DFT results

ZrCuSn [P-6m2] / HISS (remark: doubtful: it includes the strain energy of another functional's geometry) / total-energy difference E − E_P63mc 54.67 meV atom⁻¹
3C-SiC [F-43m] / GFN1-xTB (tight binding) / total-energy difference E − E_P63mc -21.27 meV atom⁻¹